Simulation summary

formula	theory	remark	result
In_1 on Cu(110)	transition-state theory on RPBE with r2SCAN+rVV10's prefactor	the same calculation in r2SCAN+rVV10 missed its lab check on barriers	single-path hopping rate in the most favorable direction at 25 °C 3.4e+09 s⁻¹; single-path hopping rate in the most favorable direction at 100 °C 1.1e+10 s⁻¹; single-path hopping rate in the most favorable direction at 250 °C 4.6e+10 s⁻¹
single adsorbed Al atom on Al(111) surface-alloyed with Mn to 25% of the top layer	transition-state theory on r2SCAN+rVV10 with PBEsol's prefactor	not checked against measurements; the adatom is metastable, as it's lower once it enters or rearranges the surface; the adatom is partly embedded, or the surface buckles under it; the added element's arrangement is assumed; only a scale, as the barrier is under 3 kT	single-path hopping rate in the most favorable direction at 100 °C 6.4e+11 s⁻¹; single-path hopping rate in the most favorable direction at 250 °C 1.4e+12 s⁻¹; single-path hopping rate in the most favorable direction at 400 °C 2.3e+12 s⁻¹
Pd_1 on Ir(111)	transition-state theory on r2SCAN+rVV10	this method missed its lab check on barriers	single-path hopping rate in the most favorable direction at 25 °C 9.4e+08 s⁻¹; single-path hopping rate in the most favorable direction at 100 °C 4.3e+09 s⁻¹; single-path hopping rate in the most favorable direction at 250 °C 2.5e+10 s⁻¹; single-path hopping rate in the most favorable direction at 400 °C 6.5e+10 s⁻¹